Calculated properties

HZO (HfZrO<sub>4</sub>) [Pc], V<sub>Zr</sub>-Ta<sub>Hf</sub> complex, polar orthorhombic phase, Hf and Zr in alternate (001) planes, charge -3, atom: Ta with 7 O at 1.83 to 2.24 Å, part of the defect
functional: PBEsol ΔSCF on r²SCAN geometries
remark: such values missed their lab check, which had only other elements; the frozen core may make Ta's shifts 10 to 20% too large
ΔE<sub>B</sub>(Ta 4f) relative to Ta_Hf (q = +1): -0.83 eV